Within r²SCAN, AlGa2As3(11-20) (space group P3m1) (t_film = 8.0 Å) is found to have an IP of 5.4 eV.